Simulation summary

the reaction Pt(CH3)2(CO)2* → Pt(CH3)2(CO)* + CO* on Si-terminated PtSi(011) (axes b < a < c) precovered with 5.7 Cl per nm² (1.58 nm² cell) was studied in rev-vdW-DF2, where its length of the breaking Pt-C bond in the transition state equals 2.49 Å, its absolute value of the transition-state imaginary frequency, frozen slab equals 50 cm-1, its net atomic Bader charges summed over the adsorbate in the transition state equals -0.03 e and its zero-point energy correction to the forward activation energy equals -0.06 eV.